Simulation summary

La,V-codoped polar orthorhombic Hf0.5Zr0.5O2 (Pca2₁) with 9.38% La and 9.38% V on the cation sites (at zero stress, single quasirandom Hf13Zr13La3V3O64 supercell without domain walls, tensor axes: 1 long axis, 3 along P (P = 0 in fluorite)) was studied in LDA (remark: not checked against measurements; functionals disagree widely), where its piezoelectric constant d33,f of a clamped film (along c) equals -5.19 pm/V.